Task: estimate the MACE-MPA-0 (machine-learned potential) result for Y incorporated on the Sr sublattice (Y_Sr) in monoclinic SrAuSbSe3 in P21/m (1 in 4).
Answer: ΔE_sub 0.07 eV

Q: What does r2SCAN+rVV10 give for As incorporated on the P sublattice (As_P) (site 1 of 3) in hexagonal Y2Co12P7 in P-6 (1 in 14) (remark: doubtful: it includes the strain energy of another functional's geometry)?
A: The ΔE_sub is 1.09 eV.

Task: estimate the MACE-MPA-0 (machine-learned potential) result for Sb incorporated on the Sn sublattice (Sb_Sn) in a sheet of InSnTe (1 in 8).
Answer: ΔE_sub 0.12 eV

Q: What does r2SCAN meta-GGA give for Mg substituting for Ag in SrAg3Al2 in P6/mmm (1 in 18)?
A: The ΔE_sub is 0.16 eV.

Q: What does MACE-MPA-0 (machine-learned potential) give for Lu incorporated on the Sr sublattice (Lu_Sr) in tetragonal distrontium stannate in P42/ncm (1 in 8)?
A: The ΔE_sub is -1.35 eV.

Q: What does N12 give for Ta incorporated on the W sublattice (Ta_W) in tetragonal MgWRh2 in P4/mmm (1 in 8) (remark: doubtful: it includes the strain energy of another functional's geometry)?
A: The ΔE_sub is -0.84 eV.

Q: What does MACE-MPA-0+D3(BJ) (machine-learned potential) give for Au incorporated on the Ga sublattice (Au_Ga) (site 1 of 2) in monoclinic digallium trisulfide in Cc (1 in 24)?
A: The ΔE_sub is 3.18 eV.

Q: What does HSE06 hybrid DFT give for Pb incorporated on the Mg sublattice (Pb_Mg) in tetragonal SrMgAu5 in I-4m2 (1 in 4)?
A: The ΔE_sub is 1.24 eV.